Calculated properties

Q: What does LDA give for tetragonal AlMo2Rh (No. 139)?
A: The volume is 14.2 Å³ per atom.